Simulation summary

Calculations on substitutional antimony on the nitrogen site in wurtzite AlN (charge -1, spin 1/2, about Cs symmetry, nucleus: Sb with 4 Al at 2.36 to 2.41 Å, part of the defect, 2.41 Å from the atom with the most spin) with HSE06 (remark: the sign means little, as η is near 1) yield a ¹²¹Sb nuclear quadrupole coupling constant of -60.1 MHz and an asymmetry parameter η of 0.90.